At the r2SCAN ΔSCF on r2SCAN+rVV10 geometries level, a surface Pt atom (bonded to 9 Pt, and to C of the adsorbate; 0.2 Å above the adsorbate-free surface's top heavy atom; one of 2 alike) beside intact adsorbed aniline on clean Pt(111) surface (coverage 0.94 per nm²) (remark: its lab check passed, but had no case like this) shows a core-level Pt 4f7/2 binding energy (from the Fermi level, calibrated to one measured line) of 71.32 eV, a core-level Pt 4f7/2 binding-energy shift (relative to the substrate's own line) of 0.26 eV, an initial-state part of the Pt 4f7/2 shift (relative to the substrate's own line) of -0.12 eV and a final-state (screening) part of the Pt 4f7/2 shift (relative to the substrate's own line) of 0.38 eV.